rev-vdW-DF2 run on Ti(CH3)Cl3 adsorbate on gamma-TiAl(110) (Al termination) precovered with H at 8.8 nm⁻², slab cell with a surface area of 1.37 nm² (remark: this method missed its lab check on clean surfaces) finished: adsorption energy, with more negative values meaning stronger binding = -2.42 eV, change in adsorption energy relative to the clean surface (positive = weaker binding) = -0.06 eV